DFT results

Compound, Space group, Case, Theory, Result
PbBeS2, I4/mcm, -, LDA, volume per atom 18.2 Å³/atom
Ti8Si5Ge3, Cm, under an applied pressure of 8 GPa, revTPSS, DOS within ~0.4 eV of EF 0.523 states/eV per atom
Ba2PrCu3O7, Pmmm, -, PBEsol, magnetic moment 0.08 Bohr magnetons per atom
TiPtSi2, Pmn21, (001) in-plane biaxial strain of +1%, PBE, volume per atom 15.7 Å³/atom